GGA-PBEsol run on single Cu adatom on a 1-ML pseudomorphic Cu film on Ir(111) (remark: the same calculation in r2SCAN+rVV10 missed its lab check on metal adatoms; the added element's arrangement is assumed) finished: E_ads (vs. isolated atom, negative = bound) = -3.335 eV
r2SCAN-D4/SMD//B3LYP-D4 run on the aqueous cleavage of the Si-Si bond of Si(SiH3)2(OH)-SiH3 (a cluster model of silicon) by water (helped by H3PO4), 3 further explicit waters, etchant at 1 mol/L, direct path with no adduct (remark: this method missed its lab check; the change with temperature is unreliable) finished: log10 of the Eyring rate constant per bond (s⁻¹) at 80 °C and 1 M etchant = -6.4, log10 of the Eyring rate constant per bond (s⁻¹) at 160 °C and 1 M etchant = -4.8
PBEsol + Boltzmann transport with a constant mean free path run on Bi2 O4 Pd1 [I4cm, no. 108], r2SCAN-relaxed structure (remark: not checked against measurements; it has a gap, or nearly one, in some functional, so may be no metal) finished: relative resistivity change in a transverse magnetic field (orbital effect, averaged over three axes, B times mean free path of 100 T nm) = 1.1 %, relative resistivity change in a transverse magnetic field (orbital effect, averaged over three axes, B times mean free path of 1000 T nm) = 41 %, orbital Δρ∥/ρ0 averaged over three axes at Bℓ = 100 T·nm = 0.45 %, orbital Δρ∥/ρ0 averaged over three axes at Bℓ = 1000 T·nm = 5.7 %
LDA run on wurtzite-structure AlN with 6.25% cation-site occupancy by hafnium and 2.08% charge-compensating metal-site vacancies, zero stress, single Al₄₄Hf₃N₄₈ SQS, lowest-energy unconstrained switching path found, 48 f.u. reversed (remark: not checked against measurements) finished: ΔEsw (switching barrier) = 81.0 meV per formula unit
PBE0-D3(BJ)//ωB97X-D3(BJ) run on gas-phase dissociative ionization e⁻ + ZnEt2 → ZnEt⁺ + C2H5 + 2 e⁻ (remark: not checked against measurements) finished: thermochemical threshold at 0 K = 9.64 eV
scalar-relativistic r2SCAN run on an isolated pair of neutral Ni and Sb atoms, lowest electronic state found, the interaction energy over the bare nuclei's repulsion (remark: not checked against measurements) finished: interatomic screening function at 2.2 Å separation = -0.000219
optB88-vdW//r2SCAN+rVV10 run on Si(110):H with one Si–H bond per top-layer atom, SiHCl3 adsorbed, cell footprint 1.25 nm² (remark: not checked against measurements) finished: molecular adsorption energy (negative if bound) = -0.41 eV
GGA-PBEsol run on α-cristobalite SiO₂(101) surface with 4.9 single silanol groups per nm², band of the O-H stretch of hydrogen-bonded OH bonded to Si (the higher in wavenumber of 2 such; one mode per cell) at the reacting site after the step O-H* + Hf(OMe)4 → O-Hf(OMe)3* + MeOH, cell covering 1.6 square nanometres (remark: such values missed their lab check in r2SCAN+rVV10; the product may have lower forms) finished: harmonic wavenumber = 3209 1/cm
rev-vdW-DF2 run on CoBr2 [P-3m1] (remark: open d shells are described poorly without a U) finished: d_min(Br-Co) = 2.575 Å
LAK + a wind-force scattering model run on Al1 Rh1 [Pm3̄m, no. 221], vacancy-mediated Al self-diffusion jump, 2.98 Å hop along (1, 0, 0) in fractional coordinates (remark: the same calculation in r2SCAN missed its lab check; the calculated sign isn't robust; its sign is often wrong in transition metals) finished: electron-wind coefficient K = Z*_wind ρ for current along the jump (negative for a push along the electron flow) = -8 μΩ·cm
harmonic transition-state theory on RPBE//rev-vdW-DF2 run on formation of CH₂* and adsorbed atomic carbon from CH₂C* on Al-terminated gamma-TiAl(110) finished: log10 of the rate constant of the forward reaction in s⁻¹ at 200 °C = -2.5, log10 of the rate constant of the forward reaction in s⁻¹ at 300 °C = 0.1, log10 of the rate constant of the forward reaction in s⁻¹ at 400 °C = 2.0, log10 of the reverse reaction rate per site in s⁻¹ at unit coverages and 300 °C = -0.3
r2SCAN+rVV10 on rescaled rev-vdW-DF2 geometries run on Mg in place of one Co atom 1.9 Å below the ferromagnetic Co(0001) surface (remark: the same calculation in rev-vdW-DF2 missed its lab check on pure metals) finished: substitution energy of Mg for Co relative to solid Mg and ferromagnetic bulk Co = 1.15 eV, energy change on moving the impurity to this site from an equivalent site 4.0 Å below the surface = 0.08 eV